Calculated properties

compound & space group & system & experimental value & theory & remark & result \\
\hline
monoclinic AlGaIn2N4 & Cm & -1% uniaxial strain along [100] & - & DFT-PBE & - & calculated smallest direct gap 0.789 eV \\
tetragonal ordered In0.4Ga0.6Sb & I-4m2 & +2.4% biaxial strain in the (001) plane, other dimensions held & - & PET-OMat-S+D3(BJ) (machine-learned potential) & - & energy relative to the unstrained structure 10.46 meV atom⁻¹; direction-averaged in-plane stress σip (positive for tension) 2.133 GPa \\
monoclinic C6NbTa3Ti2 & Pm & +1.5% biaxial strain in the (001) plane & - & SevenNet-l3i5 (machine-learned potential) & - & energy relative to the unstrained structure 7.620 meV atom⁻¹; direction-averaged in-plane stress σip (positive for tension) 7.320 GPa \\
hexagonal C2Mo3 & P6_3/mmc & - & - & DFT-PBEsol & - & V/N 11.9 Å3/atom \\
orthorhombic MoNb3W4 & Cmm2 & -1% biaxial strain in the (001) plane & - & vdW-DF & - & DOS within ~0.2 eV of EF 0.643 states/eV per atom; energy relative to the unstrained structure 4.293 meV atom⁻¹; direction-averaged in-plane stress σip (positive for tension) -3.915 GPa \\
monoclinic As2Ni & C2/c & - & - & DFT-PBEsol & - & shortest center-to-vertex distance in the As coordination polyhedron 2.284 angstrom; distance from As to its farthest first-shell neighbor 2.487 angstrom \\
tetragonal Pb4S2SeTe & I-4m2 & - & - & MACE-MPA-0 (machine-learned potential) & - & heat of formation -0.49 eV atom⁻¹ \\
tetragonal ordered Nb0.5Ta0.5C & P4/mmm & on the lattice of VTaC2 & - & DFT-PBE & - & mean nearest-neighbour distance 2.169 angstrom; average distance from the Nb site to its 6 nearest neighbors 2.177 angstrom \\
rhombohedral Fe2HfO6Sr & R32 & - & - & DFT-PBEsol & - & DOS within ~0.2 eV of EF 0.419 states/eV per atom; degree of spin polarisation around EF -76.00 %; highest spin moment of any atom 2.585 Bohr magnetons \\
rhombohedral Se2SnSrTe & R3m & - & - & rVV10 & - & volumetric mass density 5.266 g/cc; mean nearest-neighbour distance 3.030 angstrom; cell length a 4.376 angstrom; unit-cell parameter c 28.05 angstrom; average distance from the Sr site to its 3 nearest neighbors 3.027 angstrom \\
tetragonal NbO5Ta & I4mm & at 6 GPa & - & DFT-PBE & - & electron effective mass m* 0.39 m_0 \\
rock-salt AgCl & - & +3% uniaxial strain along [001] & unstrained AgCl (cerargyrite, Fm-3m): density 5.56 g/cm³ (given as specific gravity) & DFT-r2SCAN & - & volumetric mass density 5.528 g/cc; mean nearest-neighbour distance 2.746 angstrom; shortest center-to-vertex distance in the Cl coordination polyhedron 2.746 angstrom; distance from Cl to its farthest first-shell neighbor 2.856 angstrom; mean ε_trans -0.973 % \\
tetragonal C2In2Sr3Zr3 & P-4m2 & - & - & PET-OMat-S (machine-learned potential) & - & heat of formation -0.06 eV atom⁻¹ \\
trigonal MoN2V & P-3m1 & - & - & DFT-PBE & - & DOS within ~0.2 eV of EF 0.473 states/eV per atom; ⟨vF⟩ 4.872 10⁵ m/s \\
Fe7Al2Ga2 & P-6m2 & - & - & MACE-MPA-0 (machine-learned potential) & - & V/N 13.0 Å3/atom \\
monoclinic LaNa2O4Y & C2/m & -3% uniaxial strain along [100] & - & LDA (VWN) & - & electron effective mass m* 0.46 m_0 \\
tetragonal O7Pb3Ti2 & I4/mmm & on the lattice of Pb3Zr2O7 & - & DFT-PBE & doubtful & hole effective mass (harmonic mean over directions) 2.487 m_0 \\
tetragonal ordered Ge0.75Sn0.25 & P-4m2 & - & - & DFT-PBEsol & - & volumetric mass density 5.423 g/cc; mean nearest-neighbour distance 2.543 angstrom; cell length a 4.181 angstrom; unit-cell parameter c 11.79 angstrom; average distance from the Sn site to its 4 nearest neighbors 2.618 angstrom \\
La3FeAl2O9 & P4/mmm & -2.4% biaxial strain in the (001) plane & - & DFT-PBEsol & - & ε⊥ (normal to the (001) plane) 1.815 % \\
trigonal CdMgSSe & P3m1 & -1.6% biaxial strain in the (10-10) plane & - & DFT-PBE & - & V/N 25.9 Å3/atom \\
monoclinic AsIn3PSb & Cm & +2.25% biaxial strain in the (001) plane, other dimensions held & - & DFT-PBE & - & energy relative to the unstrained structure 9.924 meV atom⁻¹; direction-averaged in-plane stress σip (positive for tension) 2.205 GPa \\
tetragonal Hf2S8SnZr & I-42m & - & - & DFT-r2SCAN & - & electron effective mass m* 0.55 m_0 \\
orthorhombic GeO8Si2Sn & Pmmm & +1.5% uniaxial strain along [010], other dimensions held & - & revPBE+D3(BJ) & - & electron effective mass m* 0.27 m_0 \\
TeBr2 & P42/mnm & - & - & DFT (LDA) & - & electron effective mass m* 0.38 m_0 \\
trigonal C6Si5Sn & P3m1 & +3% uniaxial strain along [0001] & - & HSE06@PBE & - & calculated smallest direct gap 2.972 eV \\
orthorhombic C4NiSc3 & Immm & - & - & DFT (LDA) & - & V/N 10.6 Å3/atom \\
cubic Cl3Fe & Pm-3m & at 8 GPa & - & DFT-PBE & - & magnetization M 0.00 μ_B/atom \\
double perovskite Cs2F6NaY & - & - & - & vdW-DF-cx & - & V/N 18.8 Å3/atom \\
orthorhombic EuIn7Rb2 & Cmcm & - & - & PBE+U & - & V/N 32.3 Å3/atom \\
cubic Al3Co & Pm-3m & +1.5% uniaxial strain along [111] & - & MEAM (force field) & - & V/N 13.9 Å3/atom \\
orthorhombic CoFe2NiPd2 & Amm2 & -1.5% uniaxial strain along [010] & - & DFT-PBE & - & cell length a 3.769 angstrom; b lattice parameter 3.642 angstrom; unit-cell parameter c 11.21 angstrom; volumetric mass density 9.546 g/cc; mean nearest-neighbour distance 2.569 angstrom; shortest center-to-vertex distance in the Fe coordination polyhedron 2.542 angstrom \\
rock-salt IK & - & - & shear modulus 5.96 GPa (NaCl structure, polycrystal, 298 K, Voigt-Reuss-Hill average of single-crystal constants, from single-crystal elastic constants), Young's modulus 14 GPa, C11 26.7 GPa (adiabatic), C12 4.4 GPa (single crystal, 298 K), C44 3.7 GPa (295 K), Poisson's ratio 0.289 (rock salt, single crystal, 295 K, Hill average of single-crystal constants, ultrasonic pulse) & PET-OMAD-S+D3(BJ) (machine-learned potential) & - & G_VRH 6.40 GPa; aggregate Young's modulus Y (VRH) 16.89 GPa; stiffness matrix element C11 39.55 GPa; stiffness matrix element C12 3.63 GPa; stiffness matrix element C44 2.65 GPa; Hill-averaged Poisson ratio 0.320 \\